optB86b-vdW gives ScCs<sub>2</sub>I<sub>5</sub> (#123) (-1.5% uniaxial strain along [001]) (remark: doubtful) an electron effective mass of 2.88 m₀.
MACE-MPA-0 (machine-learned potential) predicts that Ag<sub>2</sub>SrTe<sub>2</sub> (#139) has a Θ<sub>D</sub> (elastic) of 127.1 K.